Cr3Ge (Pm-3n) was studied in r2SCAN, where its bulk modulus B equals 74 GPa.
Within r2SCAN, La5MgS8 (I-4) is found to have an average La Bader charge of 1.84 e, an average Mg Bader charge of 1.70 e and an average S Bader charge of -1.36 e.
Within r2SCAN, tetragonal GaCu2LaP (I4mm, no. 107) is found to have a reflectance at 450 nm of 52 %, a reflectance at 550 nm of 46 %, a reflectance at 633 nm of 45 % and a reflectance at 650 nm of 45 %.
Within r²SCAN shifted to the HSE06 gap, BaAl2Si2O8 (P-3m1) is found to have a long-wavelength refractive index of 1.56, an electronic part of the relative permittivity (εel) of 2.42, a real part of the complex refractive index at 589 nm of 1.57, a long-wavelength Δn of 0.002, a birefringence at 589 nm of 0.002 and a Vd of 70. Experiment gives BaAl2Si2O8 (celsian, C2/c) a refractive index of 1.59 (at 589 nm, single value for birefringent crystal) and a size of the birefringence of 0.01 (at 589 nm).
monoclinic Pt7RhB3 (Cm, no. 8) was studied in r2SCAN, where its real part of the dielectric constant at a wavelength of 633 nm equals -5.3 and its imaginary part of the dielectric function at 633 nm equals 19.
Ra2InRuO6 (Fm-3m) was studied in r2SCAN, where its number of electrons in occupied 5s states per In atom equals 0.5, its centroid of the occupied In 5s PDOS (E_VBM = 0) equals -6.28 eV, its number of electrons in occupied 5p states per In atom equals 0.7, its centroid of the occupied In 5p PDOS (E_VBM = 0) equals -4.58 eV, its number of electrons in occupied 4d states per Ru atom equals 5.6 and its centroid of the occupied Ru 4d PDOS (E_VBM = 0) equals -3.99 eV.
Within r²SCAN+rVV10, BaCuMnTe3 (Cmcm) is found to have an elastic modulus c11 of 82.3 GPa, an elastic modulus c12 of 38.4 GPa, an elastic modulus c13 of 21.1 GPa, an elastic modulus c22 of 43.9 GPa, an elastic modulus c23 of 36.1 GPa and an elastic modulus c33 of 71.6 GPa.
Within r2SCAN, orthorhombic Al2RhLa8 (Immm, no. 71) is found to have a ⟨V_Bader⟩(La) of 28.6 Å³, a ⟨V_Bader⟩(Rh) of 32.3 Å³ and a ⟨V_Bader⟩(Al) of 34.4 Å³.
Within r²SCAN shifted to the HSE06 gap, monoclinic PtSmF7 (P21/c, no. 14) is found to have an index of refraction along b at a wavelength of 589 nm of 1.63, a refractive index n for 589 nm light polarised almost normal to the a–b plane of 1.63 and a 589 nm refractive index along an indicatrix axis inclined at 5° to a of 1.64.
Within r²SCAN+rVV10 shifted to the HSE06 gap, monoclinic Sr2OBrCl (C2/m, no. 12) is found to have a long-wavelength refractive index of 1.75, an electronic part of the relative permittivity (εel) of 3.06, a real part of the complex refractive index at 589 nm of 1.78, a long-wavelength Δn of 0.037, a birefringence at 589 nm of 0.040 and a Vd of 39.
Within r2SCAN, Ce3AmO8 (R-3m) is found to have a density of states at the Fermi energy including spin-orbit interaction of 0.19 per eV per atom.
Within r2SCAN, monoclinic calcium triphosphide (C2/m, no. 12) is found to have a ΔHf of -0.74 eV per atom.